First-principles data

Calculations on hexagonal yttrium oxide (P3̄m1, trigonal) (-2% uniaxial deformation along [112̄0]) with B3PW91 yield a calculated energy gap of 6.09 eV. As measured, unstrained Y2O3 (Ia-3) has a band gap of 5.6 eV (approximate value).
Calculations on TlSrBa₂O (P4/mmm, tetragonal) with HSE06 yield a calculated energy gap of 0.00 eV.
With HSE06+D3(BJ), we obtain for InSiTe₃ (P3̄1m, trigonal) ([112̄0]–[11̄00] shear strain: +1.5%) a calculated energy gap of 0.94 eV.
With rev-vdW-DF2, we obtain for GeIBr₂ (C2/m, monoclinic) (P = 3 GPa) a calculated energy gap of 1.56 eV.
Calculations on Fe₄LaCaSi₄ (P4/mmm, tetragonal) with HSE06 yield a calculated energy gap of 0.00 eV.
With HSE12, we obtain for ZnCu₂GeTe₄ (I4̄, tetragonal) a calculated energy gap of 0.80 eV.
With HSE06+D3(BJ), we obtain for ordered In₀.₅Al₀.₅S₀.₂₅Te₀.₇₅ (P3m1, trigonal) (using the In₂Ga₂STe₃ cell parameters) a calculated energy gap of 1.14 eV.
With GW (G0W0@HSE06), we obtain for AlY₃La₄O₁₂ (P1̄, triclinic) (-1.2% biaxial strain parallel to (100)) a calculated energy gap of 6.76 eV.